compound & case & theory & Cr–Cl distance (bond broken in the reaction) [Å] & MBO of the Cr–Cl bond that breaks in the reaction & H–N distance (bond broken in the reaction) [Å] & MBO of the H–N bond that breaks in the reaction & distance between the Cr and N atoms that become bonded in the reaction [Å] & Mayer bond order of the new Cr–N bond made by the reaction \\
\hline
the reactant complex of the gas-phase protolysis CrO2Cl2 + HN(CH3)2 → CrO2(N(CH3)2)Cl + HCl & singlet & ωB97X-D3(BJ) & 2.25 & 0.91 & 1.02 & 0.93 & 2.15 & 0.57 \\